First-principles data

r2SCAN meta-GGA run on amorphous 1:1:4 indium-gallium-zinc oxide, O atom (bonded to 1 Ga and 2 Zn; 2.90 Å from the defect) at an O vacancy with one H 3.6 Å away (charge -1; as H on metal; the missing O was bonded to 2 In and 2 Zn; the metals nearest to the vacant site are In at 1.8 Å, In at 2.1 Å, Zn at 2.3 Å, Zn at 2.4 Å and In at 3.5 Å) (remark: not checked against measurements; a learned potential made the glass; it may ionize in a larger cell; metals trap two of the electrons, and in HSE06 such forms are almost never as stable as charge +1; without the cell's charged background, about 0.2 eV higher per unit of positive charge; with the core hole its sign may differ) finished: initial-state O 1s binding-energy shift (relative to its element's mean in the defect-free film) = -0.48 eV, initial-state O 1s binding-energy shift (relative to the same atom without the defect) = 0.19 eV
r2SCAN meta-GGA run on amorphous 2:1:2 indium-gallium-zinc oxide, O atom (bonded to 2 In and 1 Zn; 2.68 Å from the defect) at interstitial H (charge -1; as a hydroxyl; nearest metals Ga at 2.3 Å, Zn at 2.4 Å, In at 2.9 Å, Zn at 3.1 Å and In at 3.3 Å) (remark: not checked against measurements; a learned potential made the glass; the structure isn't a minimum in HSE06; metals trap two of the electrons, and in HSE06 such forms are almost never as stable as charge +1; includes a lasting rearrangement of the glass; without the cell's charged background, about 0.2 eV higher per unit of positive charge; with the core hole its sign may differ) finished: initial-state O 1s binding-energy shift (relative to its element's mean in the defect-free film) = -0.62 eV, initial-state O 1s binding-energy shift (relative to the same atom without the defect) = 0.11 eV
r2SCAN meta-GGA run on amorphous In-Zn-O with In:Zn = 1:5, O atom (bonded to 4 Zn; 3.96 Å from the defect) at interstitial H (charge +1; as a hydroxyl; nearest metals Zn at 2.2 Å, Zn at 2.3 Å, Zn at 2.4 Å, Zn at 2.5 Å and Zn at 2.6 Å) (remark: not checked against measurements; a learned potential made the glass; without the cell's charged background, about 0.2 eV higher per unit of positive charge; with the core hole its sign may differ) finished: initial-state O 1s binding-energy shift (relative to its element's mean in the defect-free film) = 0.11 eV, initial-state O 1s binding-energy shift (relative to the same atom without the defect) = 0.25 eV
r2SCAN meta-GGA run on amorphous In-Zn-O with In:Zn = 2:1, O atom (of a hydroxyl; neighbours In at 2.14 Å (which has 5 O), In at 2.24 Å (6 O); H at 0.992 Å; 0.99 Å from the defect) at two interstitial H from a split H2 (charge 0; as one H on metal and a hydroxyl; the metals nearest to either H are Zn at 1.6 Å, Zn at 1.7 Å, In at 2.6 Å, Zn at 2.6 Å and In at 2.6 Å) (remark: not checked against measurements; a learned potential made the glass; with the core hole its sign may differ) finished: initial-state O 1s binding-energy shift (relative to its element's mean in the defect-free film) = 0.57 eV, initial-state O 1s binding-energy shift (relative to the same atom without the defect) = 0.83 eV
r2SCAN meta-GGA run on amorphous In-Ga-Zn oxide (In:Ga:Zn = 1:3:6), O atom (bonded to 1 In, 1 Ga and 2 Zn; 3.55 Å from the defect) at interstitial H (charge +1; as a hydroxyl; nearest metals Zn at 2.2 Å, Zn at 2.4 Å, Ga at 2.4 Å, In at 2.7 Å and Zn at 2.8 Å) (remark: not checked against measurements; a learned potential made the glass; without the cell's charged background, about 0.2 eV higher per unit of positive charge; with the core hole its sign may differ) finished: initial-state O 1s binding-energy shift (relative to its element's mean in the defect-free film) = 0.26 eV, initial-state O 1s binding-energy shift (relative to the same atom without the defect) = 0.11 eV
r2SCAN meta-GGA run on amorphous Ga-Zn oxide (Ga:Zn = 2:1), O atom (bonded to 2 Ga and 1 Zn; 3.91 Å from the defect) at an O vacancy (charge +2; the missing O was bonded to 2 Ga and 1 Zn; nearest metals Ga at 1.9 Å, Ga at 2.0 Å, Zn at 2.0 Å, Zn at 3.2 Å and Ga at 3.3 Å) (remark: not checked against measurements; a learned potential made the glass; includes a lasting rearrangement of the glass; without the cell's charged background, about 0.2 eV higher per unit of positive charge; with the core hole its sign may differ) finished: initial-state O 1s binding-energy shift (relative to its element's mean in the defect-free film) = -0.48 eV, initial-state O 1s binding-energy shift (relative to the same atom without the defect) = 0.03 eV
r2SCAN meta-GGA run on amorphous InGaZnO4 of low density (4.75 g/cm³), O atom (bonded to 2 In and 1 Zn; 3.63 Å from the defect) at interstitial H (charge +1; as a hydroxyl; nearest metals Ga at 2.4 Å, Zn at 2.6 Å, In at 2.7 Å, Ga at 3.2 Å and Zn at 3.3 Å) (remark: not checked against measurements; a learned potential made the glass; includes a lasting rearrangement of the glass; without the cell's charged background, about 0.2 eV higher per unit of positive charge; with the core hole its sign may differ) finished: initial-state O 1s binding-energy shift (relative to its element's mean in the defect-free film) = -0.62 eV, initial-state O 1s binding-energy shift (relative to the same atom without the defect) = -0.28 eV
r2SCAN meta-GGA run on amorphous 4:1:1 indium-gallium-zinc oxide, O atom (bonded to 1 In, 1 Ga and 1 Zn; 3.25 Å from the defect) at an O vacancy holding one H (charge +1; as H on metal; the missing O was bonded to 2 In, 1 Ga and 1 Zn; nearest metals Ga at 1.6 Å, Zn at 2.1 Å, In at 2.4 Å, In at 2.5 Å and Ga at 3.2 Å) (remark: not checked against measurements; a learned potential made the glass; without the cell's charged background, about 0.2 eV higher per unit of positive charge; with the core hole its sign may differ) finished: initial-state O 1s binding-energy shift (relative to its element's mean in the defect-free film) = -0.25 eV, initial-state O 1s binding-energy shift (relative to the same atom without the defect) = -0.06 eV
r2SCAN meta-GGA run on amorphous 1:4:1 indium-gallium-zinc oxide, O atom (bonded to 1 In and 2 Ga; 2.96 Å from the defect) (the higher in shift of 2 such) at an O vacancy (charge +2; the missing O was bonded to 1 In, 2 Ga and 1 Zn; nearest metals In at 2.4 Å, Ga at 2.5 Å, Zn at 2.7 Å, Ga at 2.8 Å and Zn at 3.2 Å) (remark: not checked against measurements; a learned potential made the glass; includes a lasting rearrangement of the glass; without the cell's charged background, about 0.2 eV higher per unit of positive charge; with the core hole its sign may differ) finished: initial-state O 1s binding-energy shift (relative to its element's mean in the defect-free film) = 0.05 eV, initial-state O 1s binding-energy shift (relative to the same atom without the defect) = 0.13 eV
r2SCAN meta-GGA run on amorphous In-Zn-O with In:Zn = 1:2, O atom (neighbours Zn at 1.96 Å (which has 4 O), Zn at 2.09 Å (4 O), Zn at 2.10 Å (4 O), In at 2.21 Å (5 O); 3.03 Å from the defect) at an O vacancy (charge +2; the missing O was bonded to 4 Zn; nearest metals Zn at 2.0 Å, Zn at 2.4 Å, Zn at 2.8 Å, Zn at 2.8 Å and Zn at 3.1 Å) (remark: not checked against measurements; a learned potential made the glass; includes a lasting rearrangement of the glass; without the cell's charged background, about 0.2 eV higher per unit of positive charge; with the core hole its sign may differ) finished: initial-state O 1s binding-energy shift (relative to its element's mean in the defect-free film) = 0.45 eV, initial-state O 1s binding-energy shift (relative to the same atom without the defect) = 0.94 eV
r2SCAN meta-GGA run on amorphous In-Ga-O with In:Ga = 1:5, O atom (neighbours Ga at 1.82 Å (which has 4 O), Ga at 1.83 Å (4 O), Ga at 2.08 Å (3 O); 3.13 Å from the defect) at an O vacancy holding one H (charge -1; as H on metal; the missing O was bonded to 4 Ga; nearest metals Ga at 1.4 Å, Ga at 1.8 Å, Ga at 2.3 Å, Ga at 2.5 Å and Ga at 3.3 Å) (remark: not checked against measurements; a learned potential made the glass; it may ionize in a larger cell; metals trap two of the electrons, and in HSE06 such forms are almost never as stable as charge +1; without the cell's charged background, about 0.2 eV higher per unit of positive charge; with the core hole its sign may differ) finished: initial-state O 1s binding-energy shift (relative to its element's mean in the defect-free film) = 0.06 eV, initial-state O 1s binding-energy shift (relative to the same atom without the defect) = -0.73 eV
r2SCAN meta-GGA run on amorphous Ga-Zn-O with Ga:Zn = 1:2, O atom (bonded to 4 Zn; 2.76 Å from the defect) at an O vacancy (charge +2; the missing O was bonded to 1 Ga and 3 Zn; nearest metals Zn at 2.3 Å, Zn at 2.8 Å, Zn at 3.3 Å, Zn at 3.3 Å and Zn at 3.6 Å) (remark: not checked against measurements; a learned potential made the glass; includes a lasting rearrangement of the glass; without the cell's charged background, about 0.2 eV higher per unit of positive charge; with the core hole its sign may differ) finished: initial-state O 1s binding-energy shift (relative to its element's mean in the defect-free film) = 0.20 eV, initial-state O 1s binding-energy shift (relative to the same atom without the defect) = 0.39 eV
r2SCAN meta-GGA run on amorphous In-Zn oxide (In:Zn = 5:1), O atom (bonded to 3 In; 3.81 Å from the defect) at an O vacancy holding one H (charge +1; as H on metal; the missing O was bonded to 3 In and 1 Zn; nearest metals In at 1.8 Å, In at 2.0 Å, Zn at 2.2 Å, In at 2.4 Å and In at 3.4 Å) (remark: not checked against measurements; a learned potential made the glass; includes a lasting rearrangement of the glass; without the cell's charged background, about 0.2 eV higher per unit of positive charge; with the core hole its sign may differ) finished: initial-state O 1s binding-energy shift (relative to its element's mean in the defect-free film) = -0.41 eV, initial-state O 1s binding-energy shift (relative to the same atom without the defect) = -0.01 eV
r2SCAN meta-GGA run on amorphous In-Ga-Zn oxide (In:Ga:Zn = 1:3:2), O atom (bonded to 2 Ga and 1 Zn; 2.87 Å from the defect) at an O vacancy holding one H (charge -1; as H on metal; the missing O was bonded to 2 Ga and 2 Zn; nearest metals Ga at 1.8 Å, Zn at 2.2 Å, Ga at 2.4 Å, Zn at 3.3 Å and Ga at 3.6 Å) (remark: not checked against measurements; a learned potential made the glass; metals trap two of the electrons, and in HSE06 such forms are almost never as stable as charge +1; without the cell's charged background, about 0.2 eV higher per unit of positive charge; with the core hole its sign may differ) finished: initial-state O 1s binding-energy shift (relative to its element's mean in the defect-free film) = 0.09 eV, initial-state O 1s binding-energy shift (relative to the same atom without the defect) = -0.08 eV
r2SCAN meta-GGA run on amorphous In-Ga-Zn oxide (In:Ga:Zn = 3:2:1), O atom (bonded to 3 Ga; 2.99 Å from the defect) at an O vacancy holding one H (charge -1; as H on metal; the missing O was bonded to 2 In and 1 Ga; nearest metals Ga at 1.7 Å, In at 1.8 Å, In at 2.2 Å, Ga at 3.1 Å and Ga at 3.4 Å) (remark: not checked against measurements; a learned potential made the glass; it may ionize in a larger cell; metals trap two of the electrons, and in HSE06 such forms are almost never as stable as charge +1; without the cell's charged background, about 0.2 eV higher per unit of positive charge; with the core hole its sign may differ) finished: initial-state O 1s binding-energy shift (relative to its element's mean in the defect-free film) = 0.07 eV, initial-state O 1s binding-energy shift (relative to the same atom without the defect) = -0.26 eV
r2SCAN meta-GGA run on a-In₂O₃, O atom (bonded to 4 In; 2.71 Å from the defect) at an O vacancy holding one H (charge +1; as H on metal; the missing O was bonded to 4 In; nearest metals In at 2.0 Å, In at 2.3 Å, In at 2.4 Å, In at 2.8 Å and In at 4.0 Å) (remark: not checked against measurements; a learned potential made the glass; without the cell's charged background, about 0.2 eV higher per unit of positive charge; with the core hole its sign may differ) finished: initial-state O 1s binding-energy shift (relative to its element's mean in the defect-free film) = 0.88 eV, initial-state O 1s binding-energy shift (relative to the same atom without the defect) = 0.14 eV